First-principles data

crystal & case & functional & remark & charge transition level above the Si VBM for 0 → -1, at the fixed geometry of the initial charge state [eV] & energy gained by relaxing the defect in charge state -1 from the geometry of charge state 0 [eV] & charge transition level above the Si VBM for -1 → 0, at the fixed geometry of the initial charge state [eV] & energy gained by relaxing the defect in charge state 0 from the geometry of charge state -1 [eV] & mass-weighted atomic displacement on charge capture or emission, ΔQ (0/-1) [amu^½ Å] \\
\hline
silicon vacancy (V_Si) in the vicinity of the Si(111)-SiO$_2$ interface & 0.9 Å into the Si from interface 1, at a site bonded to 1 O + 3 Si & HSE06 hybrid DFT & one site in one model; includes a wider rearrangement of the stack; the carrier is trapped on other atoms nearby; its rebonding leaves an atom further out short of a bond; a broken-symmetry spin state; this method missed its lab check & 1.15 & 0.21 & 0.75 & 0.19 & 2.2 \\